r²SCAN+U gives monoclinic Mg3MnFe4Mo4O16 in P2, no. 3 a shear modulus of elasticity of 66 GPa and an elastic modulus (E) of 175 GPa.